Simulation summary

HSE06 gives SnZn<sub>2</sub>GeN<sub>4</sub> (110) in Pmn2<sub>1</sub>, orthorhombic (top layer GeN, then ZnN, from the bulk band edges) an electron affinity (EA) of 4.21 eV.
r²SCAN gives a (01-1)-oriented surface of lanthanum gadolinium oxide La<sub>5</sub>Gd<sub>3</sub>O<sub>12</sub> in P1, triclinic (top layer O, then LaO<sub>2</sub>, from the bulk band edges) an electron affinity (EA) of 0.51 eV.
HSE06 predicts that CdAg<sub>2</sub>SiSeS<sub>3</sub> (110) in Cm, monoclinic (top layer a half-occupied layer of Cd, then S, from the bulk band edges) has an electron affinity (EA) of 4.24 eV.
HSE06 predicts that a (01-15)-oriented surface of barium tantalum oxide Ba<sub>3</sub>Ta<sub>2</sub>O<sub>8</sub> in R-3m, rhombohedral (top layer O, then 2 O, from the bulk band edges) has an electron affinity (EA) of 1.17 eV.
HSE06 predicts that monoclinic Cu<sub>2</sub>SiS<sub>3</sub> (010) (top layer S, then CuSiS, from the bulk band edges) has an electron affinity (EA) of 3.52 eV.
HSE06 gives a (110)-oriented surface of franklinite (Fe<sub>2</sub>ZnO<sub>4</sub>) (top layer a half-occupied layer of O, then a half-occupied layer of Fe, a half-occupied layer of O and ZnFeO<sub>2</sub>, from the bulk band edges) an electron affinity (EA) of 4.42 eV.
r2SCAN+U gives a (110)-oriented surface of vanadium oxide VO<sub>2</sub> in P4/ncc, tetragonal (top layer 2 O, then VO, from the bulk band edges) an electron affinity (EA) of 4.82 eV.
HSE06 gives a (11-20)-oriented surface of indium aluminum oxide In<sub>3</sub>AlO<sub>6</sub> in R-3, rhombohedral (top layer a half-occupied layer of O, then In and 2 O, from the bulk band edges) an electron affinity (EA) of 4.21 eV.
r2SCAN+rVV10 predicts that BiSbTe<sub>3</sub> (0001) in R3m, rhombohedral (top layer Te, then Sb, from the bulk band edges) has an electron affinity (EA) of 4.34 eV.
r²SCAN gives the (001) surface of ZnC2O4 in P21/c (ending in O over O and C, from the bulk band edges) an electron affinity (EA) of 4.10 eV.
HSE06 predicts that the (110) surface of Na5WO4N in Cmc21 (ending in NaO over NaO and NaWO, from the bulk band edges) has an electron affinity (EA) of 0.66 eV.
r²SCAN gives MgSi<sub>2</sub>B<sub>12</sub> (001) in Pnma, orthorhombic (top layer MgB<sub>6</sub>, then Si, from the bulk band edges) an electron affinity (EA) of 3.19 eV.
HSE06 gives a (001)-oriented surface of rubidium scandium fluoride RbSc<sub>3</sub>F<sub>10</sub> in Pmma, orthorhombic (top layer a half-occupied layer of Sc, then Rb, from the bulk band edges) an electron affinity (EA) of 1.77 eV.
HSE06 predicts that the (11-1) surface of Cu2B2SeS3 in C2 (ending in S over B, from the bulk band edges) has an electron affinity (EA) of 3.18 eV.
HSE06 predicts that the (010) surface of Cu3Ga2(SeO3)6 in P21/c (ending in half a plane of O over Se (out of Se2O), O, O (out of 4 O), 2 Ga (out of CuGa2) and 4 O, from the bulk band edges) has an electron affinity (EA) of 4.67 eV.
r2SCAN+U gives a (201)-oriented surface of calcium vanadium oxide Ca<sub>2</sub>VO<sub>4</sub> in Pbam, orthorhombic (top layer Ca, then O, from the bulk band edges) an electron affinity (EA) of 1.81 eV.
HSE06 gives the (0001) surface of Na2Se2 in P63/mmc (ending in half a plane of Na over Se, from the bulk band edges) an electron affinity (EA) of 2.48 eV.
HSE06 predicts that a (100)-oriented surface of strontium gallium oxide SrGa<sub>2</sub>O<sub>4</sub> in P2<sub>1</sub>/c, monoclinic (top layer O, then O and Ga, from the bulk band edges) has an electron affinity (EA) of 2.94 eV.
r2SCAN+rVV10 gives a (100)-oriented surface of barium tin sulfide BaSn<sub>2</sub>S<sub>4</sub> in Pnma, orthorhombic (top layer S, then 2 Sn, from the bulk band edges) an electron affinity (EA) of 3.97 eV.
r2SCAN+rVV10 predicts that CHKN<sub>2</sub> (001) in P2<sub>1</sub>2<sub>1</sub>2<sub>1</sub>, orthorhombic (top layer H, then CNH, from the bulk band edges) has an electron affinity (EA) of 0.57 eV.
r²SCAN predicts that CuZn<sub>3</sub>O<sub>9</sub>P<sub>2</sub> (110) in C2/m, monoclinic (top layer O, then O, from the bulk band edges) has an electron affinity (EA) of 5.83 eV.
HSE06 predicts that orthorhombic CaGeO<sub>3</sub> perovskite (120) (top layer O, then O and Ca<sub>2</sub>Ge<sub>2</sub>O<sub>2</sub>, from the bulk band edges) has an electron affinity (EA) of 4.14 eV.
r²SCAN gives the (011) surface of Ba3SrMo4O16 in P1 (ending in 2 O over 2 O and Ba2Mo2, from the bulk band edges) an electron affinity (EA) of 2.75 eV.
r²SCAN gives a (010)-oriented surface of aluminum niobium oxide AlNbO<sub>4</sub> in P2/c, monoclinic (top layer 2 O, then Al, from the bulk band edges) an electron affinity (EA) of 3.83 eV.
HSE06 gives thortveitite-type V<sub>2</sub>Zn<sub>2</sub>O<sub>7</sub> (021) (top layer O, then O, from the bulk band edges) an electron affinity (EA) of 5.24 eV.
r²SCAN gives β-CrK<sub>2</sub>O<sub>4</sub> (001) (top layer K, then 2 O, from the bulk band edges) an electron affinity (EA) of 2.48 eV.
r2SCAN+U predicts that a (111)-oriented surface of chromium oxide CrO in Cccm, orthorhombic (top layer O, then 2 Cr, from the bulk band edges) has an electron affinity (EA) of 2.98 eV.
r2SCAN+rVV10 predicts that Ca<sub>5</sub>GeSe<sub>6</sub> (10-1) in C2/m, monoclinic (top layer Ca<sub>5</sub>GeSe<sub>6</sub>, then Ca<sub>5</sub>GeSe<sub>6</sub>, from the bulk band edges) has an electron affinity (EA) of 2.38 eV.
HSE06 predicts that a (110)-oriented surface of silver cadmium aluminum telluride AgCd<sub>2</sub>AlTe<sub>4</sub> in I-42m, tetragonal (top layer Te, then 2 Cd, from the bulk band edges) has an electron affinity (EA) of 3.93 eV.
HSE06 predicts that Sc<sub>2</sub>Se<sub>2</sub>O<sub>10</sub>Te (001) in P2<sub>1</sub>/c, monoclinic (top layer O, then O, Se and Te, from the bulk band edges) has an electron affinity (EA) of 3.13 eV.
HSE06 predicts that a (100)-oriented surface of magnesium chromium oxide MgCr<sub>2</sub>O<sub>4</sub> in Fd-3m, cubic (top layer a half-occupied layer of Cr, then 2 O, from the bulk band edges) has an electron affinity (EA) of 3.04 eV.
HSE06 predicts that CuPt-ordered AlGaAs<sub>2</sub> (01-18) (top layer AlGaAs2, then AlGaAs2, from the bulk band edges) has an electron affinity (EA) of 3.78 eV.